Calculated properties

With r2SCAN molecular dynamics, we obtain for the recoil ejection of SiO(CH3) from the surface of OCH3-functionalized α-cristobalite SiO2(101) at 4.9 nm⁻² (one run with SiO(CH3) recoiling as a unit at an initial 31.68 eV along the outward normal, bound to the surface by 3 Si–O bonds, its Si starting 3.33 Å below the uppermost atom, 1.63 nm² supercell at 0 K) a mag. moment on the SiO(CH3) (atomic spheres, 49.55 fs) of 0.01 μB, a mag. moment on the SiO(CH3) (atomic spheres, 58.26 fs) of 0.00 μB, a mag. moment on the SiO(CH3) (atomic spheres, 67.58 fs) of 0.09 μB and a mag. moment on the SiO(CH3) (atomic spheres, 77.88 fs) of 0.13 μB.